Q: What does ωB97M-V/SMD//B3LYP-D4 give for the aqueous-phase reaction of HF, aided by H₃O⁺, with the silicon nitride model compound Si(NH₂)F₂-NH₂ to break the Si–N bond (3 further explicit waters, etchant at 1 mol/L, its parts already together, associative path) (remark: this method missed its lab check; ωB97M-V's Si-N barriers are far below those from measured etch rates)?
A: The effective activation Gibbs energy at 25 °C (maximum rise above the lowest preceding minimum, reactants included) is 76.2 kJ/mol and the log10 of the pseudo-first-order Eyring rate constant per bond in s⁻¹ at 25 °C and 1 mol/L preassociated etchant is -0.5.

Q: What does RPBE//rev-vdW-DF2 give for WP2 in Cmc21 (remark: not checked against measurements)?
A: The harmonic Gibbs free energy of formation at 200 °C from solid W and black phosphorus is -0.346 eV/atom, the harmonic Gibbs free energy of formation at 300 °C from solid W and black phosphorus is -0.340 eV/atom and the harmonic Gibbs free energy of formation at 400 °C from solid W and black phosphorus is -0.335 eV/atom.

Task: estimate the PBE0-D3(BJ)//ωB97X-D3(BJ) result for electron-impact dissociative attachment of SiCl₂(AsH₃) gas forming SiCl(AsH₃) and Cl⁻ (remark: not checked against measurements).
Answer: thermochemical threshold E_th(0 K) 0.62 eV

Q: What does HSE06 on r2SCAN+rVV10 geometries give for ZrO₂ with the monoclinic P21/c structure and 6.25% cationic substitution by Si (clamped to the polar phase's (111) plane at +1% biaxial strain, in its own lowest orientation, one quasi-random Zr30Si2O64 cell) (remark: not checked against measurements; the polar phase is strongly distorted; the monoclinic phase is strongly distorted)?
A: The film energy relative to the polar orthorhombic phase (Pca2_1) film is 24.6 meV per formula unit.

Q: What does ωB97M-V without VV10//ωB97X-D3(BJ) give for gaseous tBuF (name: tert-butyl fluoride)?
A: The dipole moment is 1.99 D and the rotationally averaged electronic polarisability in the static limit is 7.98 Å^3.

Q: What does PBEsol give for carbon interstitial at the Σ5 (310)[001] symmetric tilt GB in RhAl (CsCl structure type) (one solute atom per 0.84 nm²) (remark: not checked against measurements)?
A: The Rice-Wang change in work of separation per solute atom, solute at its most stable site on either fracture surface (negative if embrittling) is -0.52 eV.

Q: What does B2GP-PLYP-D3(BJ)//ωB97X-D3(BJ) give for dissociative ionization of gas-phase CrH₂ by electron impact to give CrH⁺ + H + 2e⁻ (remark: not checked against measurements)?
A: The thermochemical threshold E_th(0 K) is 9.54 eV.

Q: What does rev-vdW-DF2 give for atomic N coadsorbed with 7.8 preadsorbed CH per nm² on Ir(111) (1.03 nm² cell) (remark: this method missed its lab check on clean surfaces)?
A: The formation energy relative to NH₃(g) and H₂(g) is 1.21 eV and the adsorption energy relative to that on the clean surface (positive = destabilized) is 0.72 eV.

Task: estimate the scalar-relativistic CCSD(T) result for a neutral Ne atom interacting with a neutral Au atom in vacuum (lowest electronic state found, relative to the separate atoms) (remark: not checked against measurements).
Answer: interatomic potential at 0.7 Å 385.0 eV, interatomic potential at 0.8 Å 235.1 eV, interatomic potential at 0.9 Å 147.2 eV, interatomic potential at 1 Å 93.28 eV, interatomic potential at 1.1 Å 59.76 eV and interatomic potential at 1.2 Å 37.80 eV

Task: estimate the ωB97M-V//ωB97X-D3(BJ) result for the reaction CuHCl(g) + e⁻ → CuH⁺(g) + Cl⁻(g) + e⁻ (remark: not checked against measurements).
Answer: thermochemical threshold E_th(0 K) 8.29 eV

Q: What does DD-r2SCAN give for a substitutional Os impurity at the Ga site in monoclinic Ga₂O₃ (in its lowest form at each charge) (remark: not checked against measurements)?
A: The (2+/+) charge transition level above the VBM is 2.50 eV, the pressure coefficient of ε(+2/+1) − E_V is -3 meV/GPa and the pressure coefficient of E_C − ε(+2/+1) is 47 meV/GPa.

Q: What does LAK + Boltzmann transport with a constant relaxation time give for Pd₂Y₃ in R-3 (r2SCAN structure) (remark: the same calculation in r2SCAN missed its lab check on Hall coefficients for a constant mean free path; a lower, magnetic state may exist)?
A: The ordinary Hall coefficient for B ∥ a and ω_cτ ≪ 1 at 295 K (R_H < 0 for electrons) is -3.13 ×10⁻¹⁰ m³/C, the ordinary Hall coefficient R_0 in the low-field limit (T = 295 K, H ∥ c, negative for electrons) is -1.43 ×10⁻¹⁰ m³/C and the direction-averaged ordinary low-field Hall coefficient R_H at 295 K (negative for electrons) is -2.56 ×10⁻¹⁰ m³/C.

Q: What does rev-vdW-DF2 give for C–H bond cleavage in adsorbed 1,3-cyclohexadiene to give cyclo[CH₂CHCHCHCHCH]* and H* on Ru(10-15) (chd: 1,3-cyclohexadiene) (remark: this method missed its lab check)?
A: The activation energy (E_a) relative to the adsorbed reactant state is 0.24 eV and the saddle-point energy with respect to the gaseous reactant is -2.81 eV.

Task: estimate the r2SCAN + spin-orbit coupling result for Cu₃AsS₄ in P-43m (r2SCAN structure).
Answer: average carrier speed at the Fermi level 3.84 ×10⁵ m/s

Q: What does ωB97M-V//r2SCAN+rVV10 give for the reaction O-H* + HfCpCl3 → O-Hf(C5H5)Cl2* + HCl (HfCpCl3 = trichloro(cyclopentadienyl)hafnium) on hydroxylated monoclinic ZrO2(-111), with 4.5 bridging OH per nm² (1.33 nm² cell) (remark: r2SCAN+rVV10 missed its lab check on barriers; a higher saddle may lie on the way; an unconfirmed saddle)?
A: The E_TS − E(separated reactants) is -1.54 eV.

Q: What does r2SCAN+rVV10 give for the reaction Ga(C2H5)3(g) + H* → Ga(C2H5)2* + C2H6(g) (exchange with a surface group; the molecule's C atom bonds to the surface group's H atom, and the rest of the molecule stays on the surface) at a surface N atom on H-covered AlN(000-1) surface (H on three top atoms in four, 1.00 nm² cell)?
A: The zero-point energy correction to the activation energy from the adsorbed state is -0.12 eV, the zero-point vibrational contribution to the energy of the activated complex, relative to the separated reactants is -0.10 eV, the ΔZPE_ads before reaction is 0.02 eV and the ZPE correction to the reaction energy, separated reactants → separated products is -0.01 eV.

Task: estimate the CCSD(T)//PBE0-D3(BJ) result for the gas-phase reaction SbH3 → SbH + H2 (remark: not checked against measurements).
Answer: ΔrH(298 K) 99.1 kJ/mol

Q: What does HSE06 on r2SCAN geometries give for an O atom (bonded to 3 Ga at 1.85 to 1.96 Å) (the higher in coupling of 2 such) in In-Ga-O in the amorphous phase (In:Ga at. ratio 1:5) (defect-free, quenched sample 1) (remark: such values missed their lab check; a learned potential made the glass)?
A: The nuclear quadrupole coupling constant C_Q of ¹⁷O is 5.14 MHz.

Task: estimate the r2SCAN result for CrB-type SrGe in Cmcm (r2SCAN structure, axes c < a < b).
Answer: a-axis ρ₀λ figure of merit in the constant-mean-free-path approximation 42.5 ×10⁻¹⁶ Ω m², resistivity–mean free path product for transport along b, constant-λ approximation 94.0 ×10⁻¹⁶ Ω m², ρλ along the c axis at constant λ 25.8 ×10⁻¹⁶ Ω m² and ρ_0λ from the directionally averaged conductivity in the constant-mean-free-path approximation 41.1 ×10⁻¹⁶ Ω m²

Q: What does optB88-vdW//r2SCAN+rVV10 give for the reaction [C4H10O3Si]H* + Ru(EtCp)2 → [C4H10O3Si]Ru(EtCp)* + EtCpH (Ru(EtCp)2 = bis(ethylcyclopentadienyl)ruthenium) at a full inhibitor layer of butyltrihydroxysilane (bound by Si(nBu)(OH)3 → SiC4H11O3* + ½ H2; 5.6 per nm²) on pristine TiN(100) (1.78 nm² cell) (remark: not checked against measurements; from a constrained structure, not a true saddle)?
A: The E_TS − E(separated reactants) is 8.20 eV.

Q: What does HSE06 give for wurtzite GaN with 33.3% Lu on the cation sublattice (stress-free, one quasi-random Ga32Lu16N48 cell) (remark: not checked against measurements)?
A: The electromechanical coupling coefficient k_t² is 10.5 %.

Q: What does r2SCAN give for polar orthorhombic (Pca21) ZrO2 with La on 6.25% of the cation sites and compensating vacancies on 1.56% of the O sites ((001) film at -2% biaxial strain, one quasi-random Zr30La2O63 cell, single domain, axis 1 the long one and 3 along the polarization as counted from fluorite) (remark: not checked against measurements)?
A: The elastic stiffness constant C11 is 388 GPa, the elastic stiffness constant C22 is 352 GPa, the elastic stiffness constant C33 is 384 GPa, the elastic stiffness constant C23 is 139 GPa, the elastic stiffness constant C13 is 127 GPa and the elastic stiffness constant C12 is 166 GPa.

Task: estimate the ωB97M(2)//PBE0-D3(BJ) result for the gas-phase reaction As(OtBu)3 + NH3 → As(NH2)(OtBu)2 + tBuOH (remark: not checked against measurements; the barrier from the reactants' complex may be much higher).
Answer: ΔH‡ (298 K), one step, relative to separated reactants 157.2 kJ/mol

Q: What does scalar-relativistic MP2 give for a neutral Sr atom interacting with a neutral Sn atom in vacuum (lowest electronic state found, relative to the separate atoms) (remark: not checked against measurements)?
A: The interatomic potential at 0.9 Å is 359.8 eV, the interatomic potential at 1 Å is 231.7 eV, the interatomic potential at 1.1 Å is 154.5 eV, the interatomic potential at 1.2 Å is 105.5 eV, the interatomic potential at 1.3 Å is 72.85 eV and the interatomic potential at 1.4 Å is 50.58 eV.